Simulation summary

r2SCAN gives Lu$_3$Cu$_3$Ga$_8$ (space group Immm, orthorhombic) a density of 9.07 g/cm³, an energy above competing phases of 1 meV/atom, a cohesive energy of 3.86 eV/atom and a states at Fermi level of 0.29 per eV per atom.

r2SCAN+rVV10 gives Rb12O3Br5 (space group P-62m) a calculated band gap of 0.00 eV.

HSE06 gives Sr2La8GeSi5O26 (space group P1) a calculated least direct gap of 6.27 eV and a calculated band gap with spin-orbit coupling of 6.27 eV.

r2SCAN+rVV10 predicts that ordered ZnSe$_{0.2}$S$_{0.8}$ (space group I$\bar{4}$m2, tetragonal) has a net moment of 0.00 μB/atom.

r2SCAN predicts that La$_2$NiBi$_4$ (space group P$\bar{4}$m2, tetragonal) has a volume of 29.8 Å³/atom.

r2SCAN gives orthorhombic dysprosium aluminate (remark: 4f moments left out) a net moment of 0.00 μB/atom.

r2SCAN+rVV10 gives Cu$_{27}$Se$_{20}$ (space group P$\bar{4}$, tetragonal) a net moment of 0.00 μB/atom.

r2SCAN predicts that zirconium nickel tin (space group P6$_3$mc, hexagonal) has a net moment of 0.00 μB/atom.